DFT results

Q: What does r2SCAN+rVV10 give for the interface between Rh (111) and C (001) (diamond structure) (remark: this method failed its lab check)?
A: The interfacial cleavage energy is 4.01 J/m^2, the work of adhesion W_ad (at most 2γ_metal) is 4.01 J/m^2 and the contact angle θ is 60 deg.
When Rh on C (graphite) is measured, the work of adhesion is 3.185 J/m² (2273 K, liquid metal, carbon-free melt, non-equilibrium contact).

Task: estimate the r2SCAN+rVV10 result for orthorhombic Sr3SiO (010) covered by tetragonal Hf3Te2 (001) (remark: this method failed a lab check: work of separation).
Answer: work of separation (WoS) 0.76 J/m^2

Task: estimate the r2SCAN+rVV10 result for tetragonal ScPO4 (110) covered by cubic Pd3Sn (100) (remark: this method failed a lab check: work of separation).
Answer: work of separation (WoS) 0.73 J/m^2

Task: estimate the r2SCAN+rVV10 result for hexagonal SrPd5 (10-10) covered by tetragonal TaNi2 (001).
Answer: work of separation (WoS) 4.24 J/m^2, d_min (film–substrate) 2.38 Å and Φ(TaNi2) − Φ(SrPd5) -0.13 eV

Q: What does r2SCAN+rVV10 give for Pmn21 Ag3PS4(010) on Pnma Cd2GeAs4(100)?
A: The work of separation (WoS) is 0.58 J/m^2, the d_min (film–substrate) is 2.54 Å and the interfacial dipole shift is 0.32 eV.

Task: estimate the r2SCAN+rVV10 result for orthorhombic BaTiO3 (010) covered by tetragonal Mn3Ga (001) (remark: this method failed a lab check: work of separation).
Answer: work of separation (WoS) 1.38 J/m^2

Task: estimate the r2SCAN+rVV10 result for orthorhombic ZnSiN2 (010) covered by hexagonal NbSi2 (10-11) (remark: this method failed a lab check: work of separation).
Answer: work of separation (WoS) 2.24 J/m^2

Q: What does r2SCAN+rVV10 give for cubic AlSb (110) covered by tetragonal Ba3SiO5 (112)?
A: The work of separation (WoS) is 0.79 J/m^2, the d_min (film–substrate) is 1.75 Å and the interfacial dipole shift is -2.22 eV.

Q: What does r2SCAN+rVV10 give for cubic PtAl (100) covered by monoclinic MoO2 (010)?
A: The work of separation (WoS) is 1.16 J/m^2, the d_min (film–substrate) is 1.78 Å and the Φ(MoO2) − Φ(PtAl) is 1.47 eV.

Q: What does r2SCAN+rVV10 give for cubic GaP (110) covered by rhombohedral Y6WO12 (01-12)?
A: The work of separation (WoS) is 1.21 J/m^2, the d_min (film–substrate) is 1.90 Å and the interfacial dipole shift is -1.91 eV.

Task: estimate the r2SCAN+rVV10 result for the interface between Pt (111) and Ti-terminated Ti2AlN (0001) (211 MAX structure) (remark: this method failed its lab check).
Answer: interfacial cleavage energy 6.32 J/m^2 and contact angle θ 0 deg

Q: What does r2SCAN+rVV10 give for P42/n Nb3Si(100) on Fm-3m MgS(100) (remark: this method failed a lab check: work of separation)?
A: The work of separation (WoS) is 1.43 J/m^2.

Task: estimate the r2SCAN+rVV10 result for monoclinic La2SiO5 (010) covered by tetragonal Ca2ZnN2 (110).
Answer: work of separation (WoS) 0.98 J/m^2, d_min (film–substrate) 2.27 Å and interfacial dipole shift -0.17 eV

Task: estimate the r2SCAN+rVV10 result for orthorhombic RuSb2 (110) covered by cubic YNiSb (110).
Answer: work of separation (WoS) 1.81 J/m^2, d_min (film–substrate) 2.51 Å and interfacial dipole shift -0.75 eV

Task: estimate the r2SCAN+rVV10 result for orthorhombic Ca2SnO4 (111) covered by hexagonal NbN (10-10) (remark: this method failed a lab check: work of separation).
Answer: work of separation (WoS) 1.29 J/m^2

Q: What does r2SCAN+rVV10 give for rhombohedral Sr3V2O8 (0001) covered by hexagonal BaNiO3 (10-10)?
A: The work of separation (WoS) is 1.13 J/m^2, the d_min (film–substrate) is 2.55 Å and the interfacial dipole shift is -0.17 eV.